{"compound": "CaGaGeH", "space_group": "P3m1", "system": "(11-20) surface plane, film 6.2 angstroms in thickness", "method": "LAK", "electron affinity χ [eV]": 3.73}
{"compound": "rhombohedral gallium(III) fluoride", "system": "(10-10) surface plane, film 7.2 angstroms in thickness", "method": "PBE", "electron affinity χ [eV]": 5.87}